DFT results

compound  symmetry  system  functional  remark  result  measured
hexagonal BaPt3B2  P6/mmm  -  PET-MAD-S 1.6 (machine-learned potential)  -  Hill-averaged shear modulus GH 61.59 GPa; Young's modulus E in the Hill approximation 164.6 GPa; c11 248.1 GPa; c12 128.7 GPa; c13 123.7 GPa; c33 254.9 GPa  -
cubic Ta3Ag  Pm-3n  -  rev-vdW-DF2  -  calculated energy gap 0.00 eV  -
monoclinic MgCdHgS3  Cm  -  GGA-PBEsol  without LO-TO splitting  highest phonon wavenumber at q = 0 (without LO–TO splitting) 341 1/cm  -
orthorhombic CaO2  Cmcm  -  r²SCAN  -  energy difference ΔE with respect to the Immm phase 48.88 meV per atom  -
tetragonal YHfRuAg  P4mm  -  GGA-PBEsol  -  K0 117 GPa  -
orthorhombic NiSi  Imma  constrained to the NiAl lattice  HISS  -  density of states N(E) averaged over approximately EF ± 0.2 eV 0.331 states/eV per atom; mean Fermi velocity ⟨vF⟩ 5.780 10⁵ m/s  -
hexagonal RbAlSi  P-6m2  constrained to the CsAlSi lattice  r²SCAN  -  average nearest-neighbor distance 2.963 Å; average distance from the Rb site to its 18 nearest neighbors 4.069 Å  -
t-ZrO2  -  -  RS-DDH  -  calculated energy gap 6.01 eV  band gap = 5.8 eV (tetragonal)
trigonal TiWAu  P-3m1  -  PBEsol+DMFT  -  long-time d-shell moment in the paramagnet (maximum over sites) 0.235 Bohr magnetons; largest instantaneous d-shell magnetic moment 1.628 Bohr magnetons; quasiparticle mass enhancement factor m*/mb 1.156  -
trigonal ZrSSe  P3m1  at a pressure of 1.5 GPa  DFT-LDA  -  mean atomic volume 21.4 A^3/atom  -
tetragonal SrNa2SiTe4  I-42m  -  HSE  -  mean atomic volume 34.2 A^3/atom  -
monoclinic ordered Sr0.5Ca0.5SnTe0.5S1.5  Pm  -  r²SCAN  -  lattice constant a 7.520 Å; b lattice parameter 4.199 Å; c lattice constant 7.681 Å; ρ 4.246 g cm⁻³; average nearest-neighbor distance 2.760 Å; lattice parameter β (conventional cell) 108.3 °  -
VFePt2  P4/mmm  -  WC  doubtful  magnetic moment 0.23 μ_B/atom  -
rhombohedral YCd2AsO6  R3  -  GGA-PBEsol  -  me* 0.28 mₑ  -
orthorhombic Ta3OsRu2Fe3Zn3  Imm2  -  HISS  doubtful  mixing enthalpy with respect to F-43m TaRuFeZn and F-43m TaOsFeZn 8.726 meV per atom  -
cubic Sr2CdH6  Fm-3m  -  GGA-PBEsol  -  K0 43 GPa  -
rock-salt GaN  Fm-3m  +4.5% biaxial strain in the (110) plane, other dimensions held  GFN1-xTB (tight binding)  -  E_strain 30.44 meV per atom; mean in-plane stress σ∥ (positive = tensile) 9.315 GPa  -
Na2HgSiSe4  I-42m  -  r²SCAN  -  lowest q = 0 optical phonon frequency ν_opt (minus sign if imaginary) 31.46 1/cm  -
trigonal SnGeTiO6  P312  -  SOGGA11  -  c33 258.4 GPa; c44 94.93 GPa; VRH Poisson's ratio 0.273; speed of sound (longitudinal, polycrystalline) 7.339 km s⁻¹; S-wave velocity of the polycrystalline material 4.103 km s⁻¹; elastic-constant Debye temperature TD 616.6 K  -
NbSnPt2Se8  P2/m  -  HSE  -  density of states N(E) averaged over approximately EF ± 0.4 eV 0.216 states/eV per atom  -
PbSnS2  R3m  -  revPBE0  -  lowest q = 0 optical phonon frequency ν_opt (minus sign if imaginary) 36.43 1/cm  -
monoclinic MgAgAlTe3  Cm  -  HSE  -  calculated direct gap Eg,dir 1.651 eV  -
rhombohedral ordered Ga0.25Al0.75Sb0.25As0.75  R3m  ε_[1-100] = -2.4%, uniaxial  r²SCAN  without LO-TO splitting  highest phonon wavenumber at q = 0 (without LO–TO splitting) 373 1/cm  -
tetragonal Zn2OS  I-42d  under biaxial strain of -3.6% in the (100) plane  r²SCAN  -  mean atomic volume 14.9 A^3/atom  -